First-principles data

formula, system, theory, remark, result
gas-phase conversion of MoCl₄ to Mo(SiHCl₂)Cl₃ via silylation by SiH₂Cl₂ with release of HCl, -, ωB97X-D3(BJ) (ωB97X-V for some structures), -, "activation entropy at 298 K and 1 bar (from separated reactants, triplet path) -152.8 J/(mol K); zero-point contribution to the activation enthalpy (from separated reactants, triplet path) -6.1 kJ/mol"
"amorphous SiO2 of ordinary density, built by bond switching", "one Ar atom, at one cell's bottleneck, in a ring of 8 Si and 8 O atoms, centred 2.03 Å from the nearest atom of the undisturbed glass, closest contact Ar to O 2.62 Å", rev-vdW-DF2 on r2SCAN+rVV10 geometries, the same calculation in r2SCAN+rVV10 missed its lab check on average over such films; the glass is a bond-switching model, "barrier to permeation (highest point of the easiest path through the glass, relative to the free gas) 1.28 eV; barrier to diffusion (highest point of the easiest path through the glass, relative to the lowest site) 1.50 eV"
interface between fcc Cu(111) and hcp Ru(0001) with 6.8 interfacial nitrogen atoms per nm², "sequence from the lowest layer up, 13:12 near-coincidence of surface cells, strains within 1.4%, 16° rotation between one crystal's close-packed rows and the next's", LAK + Landauer transport, the same calculation in r2SCAN missed its lab check on sharp joins of pure metals; an idealized interface, specific resistance 1.16 fΩ m²; mean electron reflection probability (incident from the lower Cu) 52.5 %; mean electron reflection probability (incident from the upper Ru) 69.6 %; Landauer conductance per area 0.5282 ×10¹⁵ S/m²
gas-phase reaction Sc(NEtMe)3 → ScH(NEtMe)2 + MeN=CHMe, -, CCSD(T)//PBE0-D3(BJ), not checked against measurements; the saddle lies below the separated products, activation enthalpy at 298 K (one step) 91.0 kJ/mol
an O dangling bond (backed by one Al) near the interface of amorphous Al2O3 on monolayer MoS2, "0.3 Å into the amorphous Al2O3 from interface 2, Fermi level at the VBM of monolayer MoS2, against H2 molecules", HSE06+D3(BJ), one site in one model; includes a wider rearrangement of the stack; the carrier is trapped on other atoms nearby; not converged with the cell's size; not checked against measurements, formation energy from the H-passivated site (charge 0) 2.71 eV
β-Si3N4(0001) with 6.0 NH2 and 6.0 NH per nm², "reaction N-Zr(NMe2)3* + NH3 → N-Zr(NH2)(NMe2)2* + HNMe2 (co-reactant's ligand exchange; following N-H* + Zr(NMe2)4 → N-Zr(NMe2)3* + HNMe2; the grafted Zr is bonded to one NH and one NH2 of the surface), 1.50 nm² cell", rev-vdW-DF2//r2SCAN+rVV10, r2SCAN+rVV10 missed its lab check on barriers; the saddle covers only part of the step, activation barrier (from the adsorbed state) 0.93 eV; transition-state energy (relative to the separated reactants) 0.29 eV; reverse barrier (from the adsorbed products) 0.67 eV
amorphous In-Ga-Zn oxide (In:Ga:Zn = 1:3:2), "Ga atom (bonded to 4 O at 1.79 to 1.89 Å), defect-free, quenched sample 2", HSE06 on r2SCAN geometries, such values missed their lab check; a learned potential made the glass, quadrupole coupling C_Q of ⁷¹Ga -17.7 MHz
reaction N2H4* → 2 NH2* on Ru(0001) precovered with 1.3 (EtCp) per nm², periodic surface cell of 1.59 square nanometres, optB88-vdW//rev-vdW-DF2, the same calculation in rev-vdW-DF2 missed its lab check on clean surfaces' barriers; any barrier to entering the layer is left out, energy of the transition state relative to the gas-phase reactant -1.15 eV